First-principles data

Ag at the Σ5 (310)[001] symmetric tilt grain boundary in fcc Ir, one solute atom per 0.94 nm² by r²SCAN (remark: not checked against measurements) => ΔE_seg,FS from substitutional bulk Ir, solute in as-cleaved position, negative if bound -1.61 eV